[HISS] fluorine-on-oxygen substitutional defect in amorphous indium-gallium-zinc oxide (In:Ga:Zn molar ratio of 1:2:1), where the host O had bonds of 1.99, 2.16, 2.18 and 2.23 Å to Zn, In, Ga and In, respectively (remark: a learned potential made the glass; not checked against measurements; one site in one model): energy of reaction of ½F2 with the oxygen vacancy of charge 0 to give a filled site of charge +1 (Fermi level at the bottom of the conduction band, negative if energetically favourable) = -4.75 eV, energy of reaction of ½F2 with the oxygen vacancy of charge +2 to give a filled site of charge +1 (Fermi level at the bottom of the conduction band, negative if energetically favourable) = -6.08 eV
[r2SCAN+rVV10] rutile TiO2 with 1 Sc for Ti and 1 interstitial Li in 8 formula units, lowest arrangement found, stress-free, space group P1, the ideal rutile cell's axes a ≤ b (remark: not checked against measurements; functionals disagree on whether it's polar; undoped rutile TiO2 comes out much too soft; includes local shifts around the defects): average polar displacement of Ti along a = 0.009 Å, mean Ti polar displacement along the b axis = 0.021 Å, mean polar off-centring of titanium along the c axis = 0.007 Å